Al$_{2}$NP(11$\bar{2}$0) surface (space group R3m, rhombohedral), 6.9 Å film / PET-OMat-S+D3(BJ) (machine-learned potential) / E$_{surf}$: 0.82 J/m²